Compound	Symmetry	Case	Functional	Remark	Result
bare RuAl(110)	-	B atom (bonded to 3 C, and to 2 Ru of the surface) of intact adsorbed BMe3, coverage 1.00 per nm²	PBEsol ΔSCF on r²SCAN+rVV10 geometries	not checked against measurements	core-level B 1s binding-energy shift (relative to B bonded to 3 C in gaseous BMe3, after adding the adsorbate-free surface's work function) -2.52 eV
zinc-blende gallium arsenide	F-43m	B–H complex (B_Ga–H_i), charge -1, atom: B with 1 H at 1.20 Å and 3 As at 2.13 Å, part of the defect	HSE06 ΔSCF on r²SCAN geometries	such values missed their lab check, which had only other elements; one k-point can split like atoms by about 0.3 eV	B 1s core-level shift with respect to B_Ga in the 0 charge state -1.28 eV
diamond cubic silicon	-	B–Cu complex (B_Si–Cu_i), charge 0, atom: B with 4 Si at 2.06 to 2.16 Å and 1 Cu at 2.10 Å, part of the defect	PBEsol ΔSCF on r²SCAN geometries	such values missed their lab check, which had only other elements; one k-point can split like atoms by about 0.3 eV	B 1s core-level shift with respect to B_Si in the -1 charge state 0.79 eV
cubic carbon	Fd-3m	As–B complex (As_C–B_C), charge 0, atom: B with 3 C at 1.55 Å and 1 As at 1.78 Å, part of the defect	PBEsol ΔSCF on r²SCAN geometries	such values missed their lab check, which had only other elements	B 1s core-level shift with respect to B_C in the -1 charge state 1.11 eV
pristine Ir(111)	-	B atom (in BCl2; bonded to 2 Cl, and to 2 Ir of the surface) of the adsorbed product of the step BCl3 → BCl2* + Cl*, adsorbed at an areal density of 0.98/nm²	PBEsol ΔSCF on r²SCAN+rVV10 geometries	not checked against measurements; the product may have lower forms	B 1s CLS relative to B coordinated to 3 Cl in an isolated BCl3 molecule, with the pre-adsorption surface work function added -4.12 eV
h-BN	P63/mmc	C on B's site, at the measured lattice, charge +1, atom: B with 3 N at 1.42 to 1.49 Å, 2.5 Å from the defect	HSE06 ΔSCF on r²SCAN geometries	such values missed their lab check, which had only other elements	change in boron 1s binding energy from its perfect-crystal value 1.43 eV
Ru(0001)-p(2×2)-O (θ = 1/4, hcp sites)	-	B atom (in B2H5; bonded to 3 H and B, and to 2 Ru of the surface; one of 2 alike) of reacted B2H6 (split into B2H5 (on Ru) and H (on Ru)), adsorbed at an areal density of 0.99/nm²	RPBE ΔSCF on r²SCAN+rVV10 geometries	not checked against measurements; other products may be lower	B 1s core-level shift relative to B bonded to 4 H and one B in gas-phase B2H6 after adding the work function of the adsorbate-free surface -3.00 eV
SiO2(101) (α-cristobalite, single SiOH: 4.9 nm⁻²)	-	B atom (in B2H5; bonded to 4 H and B) of the adsorbed product of the step O-H* + B2H6 → O-B2H5* + H2, adsorbed at an areal density of 0.61/nm²	HSE06 ΔSCF on r²SCAN+rVV10 geometries	not checked against measurements; the product may have lower forms	B 1s CLS vs. the B site with 4 H and one B as bonded neighbors in gas-phase B2H6 -1.20 eV